Q: What does r2SCAN+rVV10 give for GeReF8 (P4/mbm)?
A: The volume is 11.8 Å³/atom.

Q: What does r2SCAN give for CaPdSn2 (Cmcm)?
A: The volume is 23.2 Å³/atom.

Task: estimate the r2SCAN+rVV10 result for TiPtGa (P63/mmc).
Answer: volume 15.1 Å³/atom

Task: estimate the r2SCAN result for CaBe2AsP (P3m1).
Answer: volume 16.8 Å³/atom